When a shorted ferroelectric capacitor with P4mm KNbO3(001) meeting the terminal Co plane of CoAl(001) at both interfaces (17 cation planes thick, ending in NbO2, CsCl-type CoAl strained to fit the film, abrupt single-domain model, at the interface that the polarization points away from) is calculated with r2SCAN+rVV10 (remark: not checked against measurements), the surface density of contacts between the film's Nb and the electrode's Al is 6.3 per nm², the minimum d(Nb–Al) across the interface (film Nb, electrode Al) is 3.24 angstrom and the ⟨d⟩ of Nb(film)–Al(electrode) contacts is 3.24 angstrom.